Calculated properties

[r²SCAN+rVV10] monoclinic NbO2F (space group Cc, No. 9): E_form = -3.1 eV atom⁻¹
[r2SCAN] trigonal Sr6Na20P3 (space group P-3, No. 147): crystal density = 1.54 g cm⁻³, signed distance to the hull of all other phases (positive above) = 76 meV/atom, cohesive energy E_c = 1.72 eV atom⁻¹, D(E_F) = 0.56 per eV per atom
[r2SCAN] rutile-type ZnF2, spin polarization neglected: crystal density = 4.96 g cm⁻³, cohesive energy E_c = 3.67 eV atom⁻¹ [measured: ZnF2 (P42/mnm): density = 5 g/cm³ (298 K), cohesive energy = 244.8 kcal/mol, or 3.539 eV per atom]
[r2SCAN] orthorhombic CaTeO3 (space group Pnma, No. 62): computed energy gap = 3.9 eV
[r²SCAN, averaged at 300 K] hexagonal AuLuO2 (space group P6_3/mmc, No. 194): average hole effective mass = 0.92 m0
[HSE06] double perovskite YSr2SbO6: computed direct gap E_g^dir = 5.85 eV
[r2SCAN] cubic PdRb2H6 (space group Fm-3m, No. 225): computed energy gap = 3.8 eV
[r²SCAN+rVV10 with independent particles and HSE06's gap, at long wavelengths] rhombohedral ZrNCl (space group R-3m, No. 166): long-wavelength birefringence in the independent-particle approximation = 0.117, zero-frequency IPA refractive index n(0) = 2.31